Calculated properties

PET-OMat-S (machine-learned potential) predicts that a 2D sheet of GaTe (gallium telluride) (biaxial strain ε∥ = -0.75%) has a lowest optical phonon at the zone centre (negative if imaginary) of 42.51 cm⁻¹. PW91 gives B2 TiRu [Pm-3m] (-2.4% uniaxial strain along [110]) a lowest optical phonon at the zone centre (negative if imaginary) of 208.0 cm⁻¹. SevenNet-0 (machine-learned potential) predicts that LiNa5F6 [#164] has a lowest optical phonon at the zone centre (negative if imaginary) of 63.54 cm⁻¹. GGA-PBE gives cubic silver oxide (+1.5% uniaxial deformation along [110]) a lowest optical phonon at the zone centre (negative if imaginary) of 37.57 cm⁻¹. Stillinger-Weber (force field) gives a sheet of WS2 (+1% biaxial strain in its plane) a lowest optical phonon at the zone centre (negative if imaginary) of 276.4 cm⁻¹. GGA-PBEsol predicts that Ga2PdLi [#225] (pressurized to 15 GPa) has a lowest optical phonon at the zone centre (negative if imaginary) of 189.3 cm⁻¹. rev-vdW-DF2 gives AuO2 (gold dioxide) [#166] a lowest optical phonon at the zone centre (negative if imaginary) of 338.5 cm⁻¹. PET-OMAD-S (machine-learned potential) gives AlN (aluminum nitride) a lowest optical phonon at the zone centre (negative if imaginary) of 225.3 cm⁻¹. PBE+D3(BJ) gives Ga2SbBr [Cm] a lowest optical phonon at the zone centre (negative if imaginary) of 25.95 cm⁻¹. GGA-PBE predicts that PbZrO3 [P4mm] has a lowest optical phonon at the zone centre (negative if imaginary) of -51.31 cm⁻¹. PET-OMat-S (machine-learned potential) gives In4Al2N3P3 [Cm] a lowest optical phonon at the zone centre (negative if imaginary) of 72.37 cm⁻¹. GGA-PBE predicts that Al4Sb3As [#215] has a lowest optical phonon at the zone centre (negative if imaginary) of 68.99 cm⁻¹.